Within PET-OMat-S (machine-learned potential), Mo2Ge3 in I4/mmm is found to have an elastic constant C44 of 17.45 GPa, a Poisson's ratio (Hill average) of 0.368, a longitudinal speed of sound in a polycrystal of 5.026 km/s, a transverse speed of sound in a polycrystal of 2.296 km/s and an elastic Debye temperature of 309.7 K.
Within PET-OMAD-S (machine-learned potential), Ag1 Na1 Te1 in #129 is found to have an elastic constant C44 of 10.53 GPa, a Poisson's ratio (Hill average) of 0.324, a longitudinal speed of sound in a polycrystal of 2.815 km/s, a transverse speed of sound in a polycrystal of 1.435 km/s and an elastic Debye temperature of 164.0 K.
O2 Rb1 Y1 in #194 was studied in PET-OMat-S (machine-learned potential), where its elastic constant C44 equals 25.67 GPa, its Poisson's ratio (Hill average) equals 0.260, its longitudinal speed of sound in a polycrystal equals 5.265 km/s, its transverse speed of sound in a polycrystal equals 2.999 km/s and its elastic Debye temperature equals 382.8 K.
Ca1 Cu2 Pt3 in #191 was studied in PET-OMat-S (machine-learned potential), where its elastic constant C44 equals 53.41 GPa, its Poisson's ratio (Hill average) equals 0.300, its longitudinal speed of sound in a polycrystal equals 4.242 km/s, its transverse speed of sound in a polycrystal equals 2.268 km/s and its elastic Debye temperature equals 291.7 K.
Within PET-OMat-S (machine-learned potential), As1 Na3 Sb2 Sr3 in #189 is found to have an elastic constant C44 of 24.06 GPa, a Poisson's ratio (Hill average) of 0.209, a longitudinal speed of sound in a polycrystal of 3.902 km/s, a transverse speed of sound in a polycrystal of 2.366 km/s and an elastic Debye temperature of 247.9 K.
ZrMo3Ga2C2 in P3m1 was studied in SevenNet-l3i5 (machine-learned potential), where its elastic constant C44 equals 70.29 GPa, its Poisson's ratio (Hill average) equals 0.332, its longitudinal speed of sound in a polycrystal equals 5.488 km/s, its transverse speed of sound in a polycrystal equals 2.752 km/s and its elastic Debye temperature equals 378.3 K.
Within PET-MAD-S 1.6+D3(BJ) (machine-learned potential), ordered Cd0.6Zn0.4Te in #160 is found to have an elastic constant C44 of 13.82 GPa, a Poisson's ratio (Hill average) of 0.331, a longitudinal speed of sound in a polycrystal of 3.354 km/s, a transverse speed of sound in a polycrystal of 1.687 km/s and an elastic Debye temperature of 177.7 K.
Within PET-OMat-S (machine-learned potential), K1 Nb1 O2 in #160 is found to have an elastic constant C44 of 49.65 GPa, a Poisson's ratio (Hill average) of 0.262, a longitudinal speed of sound in a polycrystal of 6.662 km/s, a transverse speed of sound in a polycrystal of 3.783 km/s and an elastic Debye temperature of 530.4 K.
Within GGA-PBEsol, MgYAg2 in Fm-3m is found to have an elastic constant C44 of 23.29 GPa, a Poisson's ratio (Hill average) of 0.378, a longitudinal speed of sound in a polycrystal of 3.896 km/s, a transverse speed of sound in a polycrystal of 1.724 km/s and an elastic Debye temperature of 211.8 K.
Within PET-OMat-S (machine-learned potential), ZrRh2Cu in P4/mmm is found to have an elastic constant C44 of 92.07 GPa, a Poisson's ratio (Hill average) of 0.316, a longitudinal speed of sound in a polycrystal of 5.259 km/s, a transverse speed of sound in a polycrystal of 2.727 km/s and an elastic Debye temperature of 368.0 K.
Within GGA-PBEsol, Mn3 Ni1 in #221 (remark: doubtful) is found to have an elastic constant C44 of 220.1 GPa, a Poisson's ratio (Hill average) of 0.271, a longitudinal speed of sound in a polycrystal of 7.534 km/s, a transverse speed of sound in a polycrystal of 4.221 km/s and an elastic Debye temperature of 643.6 K.
Within GGA-PBEsol, Br2 I1 Tl1 in #194 is found to have an elastic constant C44 of -0.41 GPa.
ordered Hg0.4Cd0.6S0.4Te0.6 in #160 was studied in PET-OMat-S (machine-learned potential), where its elastic constant C44 equals 10.92 GPa, its Poisson's ratio (Hill average) equals 0.346, its longitudinal speed of sound in a polycrystal equals 3.036 km/s, its transverse speed of sound in a polycrystal equals 1.473 km/s and its elastic Debye temperature equals 154.5 K.
Within MACE-MPA-0 (machine-learned potential), C2 N3 Nb4 W1 in #187 is found to have an elastic constant C44 of 113.3 GPa, a Poisson's ratio (Hill average) of 0.324, a longitudinal speed of sound in a polycrystal of 7.976 km/s, a transverse speed of sound in a polycrystal of 4.072 km/s and an elastic Debye temperature of 611.9 K.
Within MACE-MPA-0 (machine-learned potential), Nb4B2SnS in P-6m2 is found to have an elastic constant C44 of 106.7 GPa, a Poisson's ratio (Hill average) of 0.241, a longitudinal speed of sound in a polycrystal of 5.969 km/s, a transverse speed of sound in a polycrystal of 3.487 km/s and an elastic Debye temperature of 466.1 K.
In4 Ni1 Pd1 in #123 was studied in SevenNet-0 (machine-learned potential), where its elastic constant C44 equals 13.38 GPa, its Poisson's ratio (Hill average) equals 0.408, its longitudinal speed of sound in a polycrystal equals 3.383 km/s, its transverse speed of sound in a polycrystal equals 1.333 km/s and its elastic Debye temperature equals 162.5 K.
Within PET-OMat-S (machine-learned potential), Ir1 Ni1 Pt1 Si3 in #160 is found to have an elastic constant C44 of 43.99 GPa, a Poisson's ratio (Hill average) of 0.413, a longitudinal speed of sound in a polycrystal of 4.217 km/s, a transverse speed of sound in a polycrystal of 1.619 km/s and an elastic Debye temperature of 220.9 K.
Within SevenNet-l3i5 (machine-learned potential), Pt2 Ru4 Ta1 W1 in #139 is found to have an elastic constant C44 of 89.22 GPa, a Poisson's ratio (Hill average) of 0.375, a longitudinal speed of sound in a polycrystal of 4.901 km/s, a transverse speed of sound in a polycrystal of 2.195 km/s and an elastic Debye temperature of 298.3 K.
Within PET-OMAD-S (machine-learned potential), Cd2 Cu1 Pt3 in #164 is found to have an elastic constant C44 of 46.95 GPa, a Poisson's ratio (Hill average) of 0.369, a longitudinal speed of sound in a polycrystal of 3.930 km/s, a transverse speed of sound in a polycrystal of 1.792 km/s and an elastic Debye temperature of 240.7 K.
Mg2ScAg in P4mm was studied in PET-OMat-S (machine-learned potential), where its elastic constant C44 equals 40.30 GPa, its Poisson's ratio (Hill average) equals 0.290, its longitudinal speed of sound in a polycrystal equals 4.648 km/s, its transverse speed of sound in a polycrystal equals 2.527 km/s and its elastic Debye temperature equals 303.4 K.
Within PET-OMat-S (machine-learned potential), Bi1 In4 P2 Sb1 in #156 is found to have an elastic constant C44 of 14.49 GPa, a Poisson's ratio (Hill average) of 0.316, a longitudinal speed of sound in a polycrystal of 3.421 km/s, a transverse speed of sound in a polycrystal of 1.773 km/s and an elastic Debye temperature of 185.8 K.
K1 Nb1 S2 in #187 was studied in MACE-MPA-0+D3(BJ) (machine-learned potential), where its elastic constant C44 equals 46.03 GPa, its Poisson's ratio (Hill average) equals 0.261, its longitudinal speed of sound in a polycrystal equals 6.231 km/s, its transverse speed of sound in a polycrystal equals 3.545 km/s and its elastic Debye temperature equals 434.6 K.
Within PET-OMat-S (machine-learned potential), Ga2 La1 Y1 in #123 is found to have an elastic constant C44 of 44.62 GPa, a Poisson's ratio (Hill average) of 0.313, a longitudinal speed of sound in a polycrystal of 3.854 km/s, a transverse speed of sound in a polycrystal of 2.010 km/s and an elastic Debye temperature of 229.7 K.
BaCaCuAl in R3m was studied in PET-OMat-S (machine-learned potential), where its elastic constant C44 equals 4.83 GPa, its Poisson's ratio (Hill average) equals 0.339, its longitudinal speed of sound in a polycrystal equals 2.809 km/s, its transverse speed of sound in a polycrystal equals 1.387 km/s and its elastic Debye temperature equals 144.1 K.
Within SevenNet-0 (machine-learned potential), MgCdHg4Te6 in P3m1 is found to have an elastic constant C44 of 8.18 GPa, a Poisson's ratio (Hill average) of 0.370, a longitudinal speed of sound in a polycrystal of 2.687 km/s, a transverse speed of sound in a polycrystal of 1.219 km/s and an elastic Debye temperature of 123.4 K.
Mo1 Ni1 Ti2 in #123 was studied in PET-OMat-S (machine-learned potential), where its elastic constant C44 equals 24.73 GPa, its Poisson's ratio (Hill average) equals 0.383, its longitudinal speed of sound in a polycrystal equals 5.461 km/s, its transverse speed of sound in a polycrystal equals 2.378 km/s and its elastic Debye temperature equals 326.1 K.
Within MACE-MPA-0 (machine-learned potential), C8 La1 in #191 is found to have an elastic constant C44 of 15.48 GPa and a Poisson's ratio (Hill average) of 0.312.
Ca2 Lu1 S3 in #164 was studied in PET-OMat-S (machine-learned potential), where its elastic constant C44 equals 55.88 GPa, its Poisson's ratio (Hill average) equals 0.223, its longitudinal speed of sound in a polycrystal equals 5.308 km/s, its transverse speed of sound in a polycrystal equals 3.170 km/s and its elastic Debye temperature equals 374.1 K.
Within GFN1-xTB (tight binding), Al3 Ga2 In1 P6 in #156 is found to have an elastic constant C44 of 27.68 GPa, a Poisson's ratio (Hill average) of 0.290, a Vickers hardness (empirical estimate) of 5.210 GPa, a longitudinal speed of sound in a polycrystal of 6.029 km/s, a transverse speed of sound in a polycrystal of 3.277 km/s and an elastic Debye temperature of 385.9 K.
Ag1 Al1 Sc1 Y1 in #216 was studied in HISS, where its elastic constant C44 equals 56.64 GPa, its Poisson's ratio (Hill average) equals 0.270, its longitudinal speed of sound in a polycrystal equals 5.102 km/s, its transverse speed of sound in a polycrystal equals 2.863 km/s and its elastic Debye temperature equals 337.7 K.
Within PET-OMAD-S (machine-learned potential), Al2 S2 Te1 in #109 is found to have an elastic constant C44 of 22.69 GPa, a Poisson's ratio (Hill average) of 0.212, a longitudinal speed of sound in a polycrystal of 4.204 km/s, a transverse speed of sound in a polycrystal of 2.541 km/s and an elastic Debye temperature of 286.3 K.
Within PET-OMAD-S (machine-learned potential), ordered LiAl0.5Ga0.5Se2 in #82 is found to have an elastic constant C44 of 24.90 GPa, a Poisson's ratio (Hill average) of 0.307, a longitudinal speed of sound in a polycrystal of 3.944 km/s, a transverse speed of sound in a polycrystal of 2.081 km/s and an elastic Debye temperature of 243.8 K.